Calculated properties

[r2SCAN] Sc3TiC2Se2 (P3m1): band centre from the Fermi level (filled shells, Se 4p) = -4.06 eV
[r2SCAN] Y₆AuSe₂S₃ (No. 12): band centre from the Fermi level (filled shells, S 3p) = -5.34 eV
[r2SCAN] Zr₂CBi (No. 194): band centre from the Fermi level (filled shells, Bi 6p) = -3.41 eV
[r2SCAN+rVV10] La₄SbPTe₂ (No. 10): band centre from the Fermi level (filled shells, Te 5p) = -3.63 eV
[r2SCAN+rVV10] RbPtUTe₃ (No. 63): band centre from the Fermi level (filled shells, U 5f) = -0.65 eV, electrons per atom (filled shells, Te 5s) = 1.7, band centre from the Fermi level (filled shells, Te 5s) = -11.12 eV, electrons per atom (filled shells, Te 5p) = 4.3, band centre from the Fermi level (filled shells, Te 5p) = -2.71 eV
[r2SCAN+rVV10] Cs2Tl2Sb (C2/c): band centre from the Fermi level (filled shells, Sb 5s) = -8.71 eV, electrons per atom (filled shells, Sb 5p) = 3.8, band centre from the Fermi level (filled shells, Sb 5p) = -1.95 eV
[r2SCAN+rVV10] CuInZrTe2Se (Cmcm): band centre from the Fermi level (filled shells, Zr 4d) = -3.14 eV, electrons per atom (filled shells, Te 5s) = 1.8, band centre from the Fermi level (filled shells, Te 5s) = -11.55 eV, electrons per atom (filled shells, Te 5p) = 4.4, band centre from the Fermi level (filled shells, Te 5p) = -3.06 eV, electrons per atom (filled shells, Se 4p) = 4.7
[r2SCAN+rVV10] La2SI2 (R-3m): band centre from the Fermi level (filled shells, I 5p) = -4.15 eV
[r2SCAN+rVV10] La₄Bi₂AsS (No. 74): band centre from the Fermi level (filled shells, S 3p) = -4.34 eV
[r2SCAN+rVV10] Ba₂AlBiSb (No. 59): band centre from the Fermi level (filled shells, Bi 6p) = -2.44 eV, electrons per atom (filled shells, Sb 5s) = 1.7, band centre from the Fermi level (filled shells, Sb 5s) = -9.15 eV, electrons per atom (filled shells, Sb 5p) = 4.5, band centre from the Fermi level (filled shells, Sb 5p) = -2.06 eV
[r2SCAN] Hf₄GeAs₇ (No. 6): band centre from the Fermi level (filled shells, As 4s) = -11.11 eV, electrons per atom (filled shells, As 4p) = 3.5, band centre from the Fermi level (filled shells, As 4p) = -3.44 eV
[r2SCAN+rVV10] Ba₂In₂Sb₂P (No. 2): band centre from the Fermi level (filled shells, Sb 5s) = -9.07 eV, electrons per atom (filled shells, Sb 5p) = 3.8, band centre from the Fermi level (filled shells, Sb 5p) = -2.37 eV, electrons per atom (filled shells, P 3p) = 4.4, band centre from the Fermi level (filled shells, P 3p) = -2.35 eV
[r2SCAN+rVV10] La6SbAs3Te2 (C2/m): band centre from the Fermi level (filled shells, Sb 5p) = -2.10 eV, electrons per atom (filled shells, As 4s) = 1.5, band centre from the Fermi level (filled shells, As 4s) = -10.50 eV, electrons per atom (filled shells, As 4p) = 3.8, band centre from the Fermi level (filled shells, As 4p) = -2.53 eV, electrons per atom (filled shells, Te 5s) = 1.6
[r2SCAN+U+rVV10] Ag2PbMnBr8 (P2/m): band centre from the Fermi level (filled shells, Mn 3d) = -3.50 eV, electrons per atom (filled shells, Br 4p) = 5.4, band centre from the Fermi level (filled shells, Br 4p) = -2.28 eV
[r2SCAN+rVV10] Hg2UCl5 (I4/mmm): band centre from the Fermi level (filled shells, Cl 3p) = -3.55 eV
[r2SCAN+rVV10] Na₄MnNp₃Se₈ (No. 166): band centre from the Fermi level (filled shells, Se 4p) = -2.69 eV